{"compound": "scandium indium aluminum nitride (ScInAlN3)", "space_group": "C2/c, monoclinic", "method": "DFT-PBE", "average electron effective mass [m0]": 0.23}
{"compound": "vanadium niobium carbide (VNbC2)", "space_group": "P-6, hexagonal", "method": "DFT-PBE", "ΔE_f [eV/atom]": -0.03}